DFT results

compound; symmetry; method; remark; result; experiment
tetragonal ZnAl2GeN4; No. 121; Boltzmann equation in r²SCAN+rVV10; -; "relative coherence contribution to the lattice thermal conductivity at room temperature (BTE, r2SCAN) 0.22 %; κ_L,max/κ_L,min at room temperature (r2SCAN, BTE) 1.12; minimum over directions of the lattice thermal conductivity κ_l at room temperature from r2SCAN Boltzmann transport 76.51 W m⁻¹ K⁻¹; mean relative spectral width of the phonon modes at room temperature from Boltzmann transport theory at the r²SCAN level 0.42 %; directionally averaged lattice thermal conductivity κ_L at room temperature from the r2SCAN phonon BTE 82.80 W m⁻¹ K⁻¹"; -
chalcopyrite AgInSe2; I-42d; Boltzmann equation in r²SCAN+rVV10; -; "relative coherence contribution to the lattice thermal conductivity at room temperature (BTE, r2SCAN) 20.19 %; κ_L,max/κ_L,min at room temperature (r2SCAN, BTE) 1.03; minimum over directions of the lattice thermal conductivity κ_l at room temperature from r2SCAN Boltzmann transport 0.57 W m⁻¹ K⁻¹; mean relative spectral width of the phonon modes at room temperature from Boltzmann transport theory at the r²SCAN level 6.18 %; direction-averaged lattice thermal conductivity κ_L at room temperature from dispersion-corrected r2SCAN 0.585 W m⁻¹ K⁻¹"; thermal conductivity = 3 W/(m K) (298 K)
triclinic Na6Hf2O7; No. 2; Boltzmann equation in r²SCAN; -; "relative coherence contribution to the lattice thermal conductivity at room temperature (BTE, r2SCAN) 7.86 %; κ_L,max/κ_L,min at room temperature (r2SCAN, BTE) 1.54; lattice thermal conductivity along the least conductive direction at room temperature (r2SCAN) 3.33 W m⁻¹ K⁻¹; mean relative spectral width of the phonon modes at room temperature from Boltzmann transport theory at the r²SCAN level 2.05 %; directionally averaged lattice thermal conductivity κ_L at room temperature from the r2SCAN phonon BTE 4.40 W m⁻¹ K⁻¹"; -
monoclinic AgCd2GaSe2S2; No. 8; Boltzmann equation in r²SCAN+rVV10; -; "relative coherence contribution to the lattice thermal conductivity at room temperature (BTE, r2SCAN) 10.49 %; κ_L,max/κ_L,min at room temperature (r2SCAN, BTE) 1.53; minimum over directions of the lattice thermal conductivity κ_l at room temperature from r2SCAN Boltzmann transport 0.78 W m⁻¹ K⁻¹; mean relative spectral width of the phonon modes at room temperature from Boltzmann transport theory at the r²SCAN level 4.25 %; directionally averaged lattice thermal conductivity κ_L at room temperature from the r2SCAN phonon BTE 0.97 W m⁻¹ K⁻¹"; -
hexagonal Sm3MnGaS7; No. 173; Boltzmann equation in r²SCAN; -; "relative coherence contribution to the lattice thermal conductivity at room temperature (BTE, r2SCAN) 12.00 %; mean relative spectral width of the phonon modes at room temperature from Boltzmann transport theory at the r²SCAN level 2.40 %"; -
orthorhombic MgVO3; No. 63; Boltzmann equation in r²SCAN; -; "relative coherence contribution to the lattice thermal conductivity at room temperature (BTE, r2SCAN) 2.60 %; mean relative spectral width of the phonon modes at room temperature from Boltzmann transport theory at the r²SCAN level 1.67 %"; -
SnTe2; P-3m1; Boltzmann equation in r²SCAN+rVV10; relaxed again to a c axis 13% longer than its try's; "relative coherence contribution to the lattice thermal conductivity at room temperature (BTE, r2SCAN) 2.82 %; mean relative spectral width of the phonon modes at room temperature from Boltzmann transport theory at the r²SCAN level 3.14 %"; -
monoclinic CdSb4O9; No. 13; Boltzmann equation in r²SCAN; -; "relative coherence contribution to the lattice thermal conductivity at room temperature (BTE, r2SCAN) 14.88 %; maximum-to-minimum directional phonon thermal conductivity ratio at room temperature from the r²SCAN functional 1.64; lattice thermal conductivity along the least conductive direction at room temperature (r2SCAN) 2.26 W m⁻¹ K⁻¹; mean relative phonon linewidth at room temperature (r2SCAN) 2.8 %; directionally averaged lattice thermal conductivity κ_L at room temperature from the r2SCAN phonon BTE 2.76 W m⁻¹ K⁻¹"; -
tetragonal Li2ZnSiTe4; No. 121; Boltzmann equation in r²SCAN; -; "relative coherence contribution to the lattice thermal conductivity at room temperature (BTE, r2SCAN) 1.21 %; κ_L,max/κ_L,min at room temperature (r2SCAN, BTE) 2.13; minimum over directions of the lattice thermal conductivity κ_l at room temperature from r2SCAN Boltzmann transport 3.26 W m⁻¹ K⁻¹; mean relative spectral width of the phonon modes at room temperature from Boltzmann transport theory at the r²SCAN level 1.06 %; average κ_L (r2SCAN, 300 K) 5.7 W m⁻¹ K⁻¹"; -
tetragonal In2SnTe; No. 122; Boltzmann equation in r²SCAN+rVV10; -; "relative coherence contribution to the lattice thermal conductivity at room temperature (BTE, r2SCAN) 2.47 %; κ_L,max/κ_L,min at room temperature (r2SCAN, BTE) 1.13; minimum over directions of the lattice thermal conductivity κ_l at room temperature from r2SCAN Boltzmann transport 3.66 W m⁻¹ K⁻¹; mean relative spectral width of the phonon modes at room temperature from Boltzmann transport theory at the r²SCAN level 2.02 %; directionally averaged lattice thermal conductivity κ_L at room temperature from the r2SCAN phonon BTE 3.97 W m⁻¹ K⁻¹"; -
monoclinic Cd2Ge2AsP3; No. 5; Boltzmann equation in r²SCAN; -; "relative coherence contribution to the lattice thermal conductivity at room temperature (BTE, r2SCAN) 0.51 %; κ_L,max/κ_L,min at room temperature (r2SCAN, BTE) 1.14; minimum over directions of the lattice thermal conductivity κ_l at room temperature from r2SCAN Boltzmann transport 9.85 W m⁻¹ K⁻¹; mean relative spectral width of the phonon modes at room temperature from Boltzmann transport theory at the r²SCAN level 0.83 %; directionally averaged lattice thermal conductivity κ_L at room temperature from the r2SCAN phonon BTE 10.52 W m⁻¹ K⁻¹"; -
orthorhombic Na2AuAs; No. 63; Boltzmann equation in r²SCAN; -; "relative coherence contribution to the lattice thermal conductivity at room temperature (BTE, r2SCAN) 12.05 %; κ_L,max/κ_L,min at room temperature (r2SCAN, BTE) 1.35; minimum over directions of the lattice thermal conductivity κ_l at room temperature from r2SCAN Boltzmann transport 1.09 W m⁻¹ K⁻¹; mean relative spectral width of the phonon modes at room temperature from Boltzmann transport theory at the r²SCAN level 5.12 %; directionally averaged lattice thermal conductivity κ_L at room temperature from the r2SCAN phonon BTE 1.23 W m⁻¹ K⁻¹"; -
tetragonal MgGeAs2; No. 122; Boltzmann equation in r²SCAN+rVV10; -; "relative coherence contribution to the lattice thermal conductivity at room temperature (BTE, r2SCAN) 1.03 %; κ_L,max/κ_L,min at room temperature (r2SCAN, BTE) 1.12; minimum over directions of the lattice thermal conductivity κ_l at room temperature from r2SCAN Boltzmann transport 14.29 W m⁻¹ K⁻¹; mean relative spectral width of the phonon modes at room temperature from Boltzmann transport theory at the r²SCAN level 0.64 %; directionally averaged lattice thermal conductivity κ_L at room temperature from the r2SCAN phonon BTE 14.85 W m⁻¹ K⁻¹"; -
trigonal BaCu2GeSe4; No. 152; Boltzmann equation in r²SCAN; -; "relative coherence contribution to the lattice thermal conductivity at room temperature (BTE, r2SCAN) 14.03 %; κ_L,max/κ_L,min at room temperature (r2SCAN, BTE) 1.03; minimum over directions of the lattice thermal conductivity κ_l at room temperature from r2SCAN Boltzmann transport 1.38 W m⁻¹ K⁻¹; mean relative spectral width of the phonon modes at room temperature from Boltzmann transport theory at the r²SCAN level 4.32 %; directionally averaged lattice thermal conductivity κ_L at room temperature from the r2SCAN phonon BTE 1.39 W m⁻¹ K⁻¹"; -
orthorhombic Y7Pt2Se2; No. 44; Boltzmann equation in r²SCAN+rVV10; -; "relative coherence contribution to the lattice thermal conductivity at room temperature (BTE, r2SCAN) 10.90 %; mean relative spectral width of the phonon modes at room temperature from Boltzmann transport theory at the r²SCAN level 1.81 %"; -
monoclinic PrSeBr; No. 14; Boltzmann equation in r²SCAN+rVV10; -; "relative coherence contribution to the lattice thermal conductivity at room temperature (BTE, r2SCAN) 12.00 %; κ_L,max/κ_L,min (r2SCAN+vdW, 300 K) 1.72; κ_lat along the lowest-conductivity axis (T = 300 K, r2SCAN+rVV10) 0.93 W m⁻¹ K⁻¹; average frequency-normalised phonon broadening at room temperature from r2SCAN including dispersion interactions 2.4 %; directionally averaged lattice thermal conductivity κ_L at room temperature from the r2SCAN phonon BTE 1.30 W m⁻¹ K⁻¹"; -
pyrite-type CdSe2; -; Boltzmann equation in r²SCAN; -; "relative coherence contribution to the lattice thermal conductivity at room temperature (BTE, r2SCAN) 13.97 %; κ_L,max/κ_L,min at room temperature (r2SCAN, BTE) 1.00; minimum over directions of the lattice thermal conductivity κ_l at room temperature from r2SCAN Boltzmann transport 1.55 W m⁻¹ K⁻¹; mean relative spectral width of the phonon modes at room temperature from Boltzmann transport theory at the r²SCAN level 4.63 %; directionally averaged lattice thermal conductivity κ_L at room temperature from the r2SCAN phonon BTE 1.55 W m⁻¹ K⁻¹"; -
tetragonal AgHg2AlS4; No. 82; Boltzmann equation in r²SCAN; -; "relative coherence contribution to the lattice thermal conductivity at room temperature (BTE, r2SCAN) 31.72 %; κ_L,max/κ_L,min at room temperature (r2SCAN, BTE) 1.17; minimum over directions of the lattice thermal conductivity κ_l at room temperature from r2SCAN Boltzmann transport 0.41 W m⁻¹ K⁻¹; mean relative spectral width of the phonon modes at room temperature from Boltzmann transport theory at the r²SCAN level 7.00 %; directionally averaged lattice thermal conductivity κ_L at room temperature from the r2SCAN phonon BTE 0.45 W m⁻¹ K⁻¹"; -
rhombohedral CuGePS; No. 160; Boltzmann equation in r²SCAN+rVV10; -; "relative coherence contribution to the lattice thermal conductivity at room temperature (BTE, r2SCAN) 0.00 %; mean relative spectral width of the phonon modes at room temperature from Boltzmann transport theory at the r²SCAN level 1.10 %"; -
BaGd2O4; Pnma; Boltzmann equation in r²SCAN; -; "relative coherence contribution to the lattice thermal conductivity at room temperature (BTE, r2SCAN) 8.60 %; mean relative spectral width of the phonon modes at room temperature from Boltzmann transport theory at the r²SCAN level 2.63 %"; -
La4O4TeS2; Amm2; Boltzmann equation in r²SCAN; -; "relative coherence contribution to the lattice thermal conductivity at room temperature (BTE, r2SCAN) 3.43 %; κ_L,max/κ_L,min at room temperature (r2SCAN, BTE) 2.14; minimum over directions of the lattice thermal conductivity κ_l at room temperature from r2SCAN Boltzmann transport 3.11 W m⁻¹ K⁻¹; mean relative phonon linewidth at room temperature (r2SCAN) 1.9 %; average κ_L (r2SCAN, 300 K) 5.36 W m⁻¹ K⁻¹"; -
orthorhombic Lu2UO6; No. 71; Boltzmann equation in r²SCAN; -; "relative coherence contribution to the lattice thermal conductivity at room temperature (BTE, r2SCAN) 9.00 %; κ_L,max/κ_L,min at room temperature (r2SCAN, BTE) 1.04; lattice thermal conductivity along the least conductive direction at room temperature (r2SCAN) 8.13 W m⁻¹ K⁻¹; mean relative spectral width of the phonon modes at room temperature from Boltzmann transport theory at the r²SCAN level 3.10 %; directionally averaged lattice thermal conductivity κ_L at room temperature from the r2SCAN phonon BTE 8.25 W m⁻¹ K⁻¹"; -
orthorhombic La3AlS6; No. 36; Boltzmann equation in r²SCAN; -; "relative coherence contribution to the lattice thermal conductivity at room temperature (BTE, r2SCAN) 5.81 %; κ_L,max/κ_L,min at room temperature (r2SCAN, BTE) 1.46; minimum over directions of the lattice thermal conductivity κ_l at room temperature from r2SCAN Boltzmann transport 2.40 W m⁻¹ K⁻¹; mean relative spectral width of the phonon modes at room temperature from Boltzmann transport theory at the r²SCAN level 1.69 %; directionally averaged lattice thermal conductivity κ_L at room temperature from the r2SCAN phonon BTE 2.97 W m⁻¹ K⁻¹"; -
ZrS3; P21/m; Boltzmann equation in r²SCAN+rVV10; -; "relative coherence contribution to the lattice thermal conductivity at room temperature (BTE, r2SCAN) 1.00 %; κ_L,max/κ_L,min at room temperature (r2SCAN, BTE) 12.84; κ_lat along the lowest-conductivity axis (T = 300 K, r2SCAN+rVV10) 1.81 W m⁻¹ K⁻¹; average frequency-normalised phonon broadening at room temperature from r2SCAN including dispersion interactions 1.1 %; directionally averaged lattice thermal conductivity κ_L at room temperature from the r2SCAN phonon BTE 12.22 W m⁻¹ K⁻¹"; -
orthorhombic FeB2; No. 62; Boltzmann equation in r²SCAN; -; "relative coherence contribution to the lattice thermal conductivity at room temperature (BTE, r2SCAN) 0.40 %; κ_L,max/κ_L,min at room temperature (r2SCAN, BTE) 1.13; lattice thermal conductivity along the least conductive direction at room temperature (r2SCAN) 50.6 W m⁻¹ K⁻¹; mean relative spectral width of the phonon modes at room temperature from Boltzmann transport theory at the r²SCAN level 0.41 %; directionally averaged lattice thermal conductivity κ_L at room temperature from the r2SCAN phonon BTE 53.07 W m⁻¹ K⁻¹"; -
monoclinic AgMgGaTe3; No. 8; Boltzmann equation in r²SCAN+rVV10; -; "relative coherence contribution to the lattice thermal conductivity at room temperature (BTE, r2SCAN) 3.11 %; κ_L,max/κ_L,min at room temperature (r2SCAN, BTE) 1.50; minimum over directions of the lattice thermal conductivity κ_l at room temperature from r2SCAN Boltzmann transport 1.68 W m⁻¹ K⁻¹; mean relative spectral width of the phonon modes at room temperature from Boltzmann transport theory at the r²SCAN level 2.65 %; direction-averaged lattice thermal conductivity κ_L at room temperature from dispersion-corrected r2SCAN 1.98 W m⁻¹ K⁻¹"; -
KZn4SbO7; P63mc; Boltzmann equation in r²SCAN; -; "relative coherence contribution to the lattice thermal conductivity at room temperature (BTE, r2SCAN) 8.41 %; κ_L,max/κ_L,min at room temperature (r2SCAN, BTE) 1.08; minimum over directions of the lattice thermal conductivity κ_l at room temperature from r2SCAN Boltzmann transport 4.41 W m⁻¹ K⁻¹; mean relative spectral width of the phonon modes at room temperature from Boltzmann transport theory at the r²SCAN level 2.19 %; average κ_L (r2SCAN, 300 K) 4.66 W m⁻¹ K⁻¹"; -
tetragonal Hg2SnSiP4; No. 82; Boltzmann equation in r²SCAN; -; "relative coherence contribution to the lattice thermal conductivity at room temperature (BTE, r2SCAN) 2.84 %; κ_L,max/κ_L,min at room temperature (r2SCAN, BTE) 1.22; minimum over directions of the lattice thermal conductivity κ_l at room temperature from r2SCAN Boltzmann transport 1.74 W m⁻¹ K⁻¹; mean relative spectral width of the phonon modes at room temperature from Boltzmann transport theory at the r²SCAN level 1.41 %; average κ_L (r2SCAN, 300 K) 1.99 W m⁻¹ K⁻¹"; -
AgGa3As2Se2; P-4m2; Boltzmann equation in r²SCAN; -; "relative coherence contribution to the lattice thermal conductivity at room temperature (BTE, r2SCAN) 5.00 %; κ_L,max/κ_L,min at room temperature (r2SCAN, BTE) 3.27; minimum over directions of the lattice thermal conductivity κ_l at room temperature from r2SCAN Boltzmann transport 0.95 W m⁻¹ K⁻¹; mean relative spectral width of the phonon modes at room temperature from Boltzmann transport theory at the r²SCAN level 3.00 %; average κ_L (r2SCAN, 300 K) 2.38 W m⁻¹ K⁻¹"; -
monoclinic Cs4IrO4; No. 12; Boltzmann equation in r²SCAN; -; "relative coherence contribution to the lattice thermal conductivity at room temperature (BTE, r2SCAN) 15.06 %; mean relative phonon linewidth at room temperature (r2SCAN) 5.1 %"; -
CuMg2InSe4; Cm; Boltzmann equation in r²SCAN+rVV10; -; "relative coherence contribution to the lattice thermal conductivity at room temperature (BTE, r2SCAN) 2.35 %; κ_L,max/κ_L,min at room temperature (r2SCAN, BTE) 1.31; minimum over directions of the lattice thermal conductivity κ_l at room temperature from r2SCAN Boltzmann transport 3.51 W m⁻¹ K⁻¹; mean relative spectral width of the phonon modes at room temperature from Boltzmann transport theory at the r²SCAN level 2.31 %; directionally averaged lattice thermal conductivity κ_L at room temperature from the r2SCAN phonon BTE 4.06 W m⁻¹ K⁻¹"; -
tetragonal CuMg2InS4; No. 121; Boltzmann equation in r²SCAN+rVV10; -; "relative coherence contribution to the lattice thermal conductivity at room temperature (BTE, r2SCAN) 1.90 %; κ_L,max/κ_L,min at room temperature (r2SCAN, BTE) 1.32; minimum over directions of the lattice thermal conductivity κ_l at room temperature from r2SCAN Boltzmann transport 7.05 W m⁻¹ K⁻¹; mean relative spectral width of the phonon modes at room temperature from Boltzmann transport theory at the r²SCAN level 2.15 %; directionally averaged lattice thermal conductivity κ_L at room temperature from the r2SCAN phonon BTE 8.57 W m⁻¹ K⁻¹; r²SCAN+rVV10 κ_l,avg at room temperature and grain size d = 20 nm 2.32 W m⁻¹ K⁻¹"; -